Simulation summary

| crystal | space group | case | theory | remark | result |
|---|---|---|---|---|---|
| tetragonal Cu4CrSe4 | I-42m | - | DFT (PBEsol) | - | electronic DOS in a window of about ±0.4 eV centered on the Fermi energy 0.440 states/eV per atom; spin polarisation in the vicinity of the Fermi level 90.73 %; highest spin magnetic moment among all atomic sites 2.307 Bohr magnetons |
| rhombohedral Ag6Al | R-3 | neutral Al vacancy, supercell of 28 atoms | MVS | - | electronic DOS in a window of about ±0.4 eV centered on the Fermi energy 0.277 states/eV per atom |
| hexagonal Ti2Sn | P63/mmc | Be substitutional on Sn, 1 in every 12 substituted | HSE06 hybrid DFT | doubtful: the average over energy may be far from the value at the Fermi level itself, and can even change the other way | electronic DOS in a window of about ±0.4 eV centered on the Fermi energy 0.478 states/eV per atom |
| orthorhombic Sc6Zn5Si | Cmmm | - | HSE06 hybrid DFT | - | electronic DOS in a window of about ±0.4 eV centered on the Fermi energy 0.495 states/eV per atom |
| Mo2V2STe7 | P3m1 | - | rVV10 | - | electronic DOS in a window of about ±0.4 eV centered on the Fermi energy 0.452 states/eV per atom; spin polarisation in the vicinity of the Fermi level -0.06 %; highest spin magnetic moment among all atomic sites 0.998 Bohr magnetons |
| rhombohedral Cu5Ge | R32 | As substitutional on Ge, 1 in every 4 substituted | r2SCAN meta-GGA | - | electronic DOS in a window of about ±0.4 eV centered on the Fermi energy 0.284 states/eV per atom |
| ThCr2Si2-type SrCo2Si2 | I4/mmm | - | HSE12s | - | electronic DOS in a window of about ±0.4 eV centered on the Fermi energy 0.231 states/eV per atom |
| cubic Co2AlSi | Fm-3m | - | DFT (PBEsol) | - | electronic DOS in a window of about ±0.4 eV centered on the Fermi energy 0.469 states/eV per atom; spin polarisation in the vicinity of the Fermi level 18.11 %; highest spin magnetic moment among all atomic sites 0.597 Bohr magnetons |
| Y3Rh9Sn3Si2 | P-62m | - | HSE06 hybrid DFT | - | electronic DOS in a window of about ±0.4 eV centered on the Fermi energy 0.188 states/eV per atom |
| trigonal MoRu5Co | P3m1 | - | N12 | doubtful: the run may have ended in a false, metastable or unconverged electronic or spin state | electronic DOS in a window of about ±0.4 eV centered on the Fermi energy 1.074 states/eV per atom; highest spin magnetic moment among all atomic sites 0.000 Bohr magnetons |
| trigonal Ti3CrAl2C2 | P3m1 | - | SCAN+rVV10 | - | electronic DOS in a window of about ±0.4 eV centered on the Fermi energy 0.464 states/eV per atom |
| orthorhombic LaCoAl | Pbcm | Pd substitutional on Co, 1 in every 8 substituted | vdW-DF-C09 | - | electronic DOS in a window of about ±0.4 eV centered on the Fermi energy 0.792 states/eV per atom |
| monoclinic ordered Hf0.5Ti0.5Ge0.25Si1.75 | C2 | neutral Si vacancy (next to 1 Ge, 3 Hf, 4 Si and 2 Ti), supercell of 24 atoms | TM | - | electronic DOS in a window of about ±0.4 eV centered on the Fermi energy 0.465 states/eV per atom |
| hexagonal CuIn | P63/mmc | - | N12 | doubtful | electronic DOS in a window of about ±0.4 eV centered on the Fermi energy 0.383 states/eV per atom |
| orthorhombic Mn2CoPt2Ni11 | Pmmm | neutral Ni vacancy (site 1 of 4), supercell of 32 atoms | DFT (PBEsol) | - | electronic DOS in a window of about ±0.4 eV centered on the Fermi energy 1.421 states/eV per atom; spin polarisation in the vicinity of the Fermi level -22.85 %; total magnetization of the cell 29.05 Bohr magnetons; highest spin magnetic moment among all atomic sites 3.290 Bohr magnetons |
| Y2Cu6Al | P-3m1 | - | HSE06 hybrid DFT | - | electronic DOS in a window of about ±0.4 eV centered on the Fermi energy 0.382 states/eV per atom |
| Mg3Sc3CuGe2 | P31m | Sb substituting for Ge, 1 in 6 | HSE06 hybrid DFT | - | electronic DOS in a window of about ±0.4 eV centered on the Fermi energy 0.368 states/eV per atom |
| tetragonal ordered Hf0.25Zr0.25Ti0.5N | P4/mmm | Ge substitutional on Ti, 1 in every 8 substituted | DFT (PBEsol) | - | electronic DOS in a window of about ±0.4 eV centered on the Fermi energy 0.391 states/eV per atom |
| rhombohedral Y2InP | R-3m | neutral Y on the In site, supercell of 28 atoms | r2SCAN meta-GGA | - | electronic DOS in a window of about ±0.4 eV centered on the Fermi energy 0.548 states/eV per atom |
| monoclinic Nb3B4 | C2/m | Cd substitutional on Nb (7-fold site), 1 in every 15 substituted | HSE06 hybrid DFT | - | electronic DOS in a window of about ±0.4 eV centered on the Fermi energy 0.208 states/eV per atom |
| tetragonal ordered Ba2.5Sr0.5Mg2 | P4/mmm | Ca substitutional on Ba (4-fold site), 1 in every 20 substituted | HSE03 | - | electronic DOS in a window of about ±0.4 eV centered on the Fermi energy 0.930 states/eV per atom |
| tetragonal Ca2Au4AgGa3 | P-4m2 | neutral Ca vacancy, supercell of 30 atoms | DFT (PBEsol) | doubtful | electronic DOS in a window of about ±0.4 eV centered on the Fermi energy 0.396 states/eV per atom |
| AgInSeTe | R3m | Br substituting for Te, 1 in 7 | DFT (PBEsol) | - | electronic DOS in a window of about ±0.4 eV centered on the Fermi energy 0.264 states/eV per atom |
| orthorhombic ScNiZn4 | Pmma | W substitutional on Sc, 1 in every 4 substituted | OFR2 | - | electronic DOS in a window of about ±0.4 eV centered on the Fermi energy 0.436 states/eV per atom |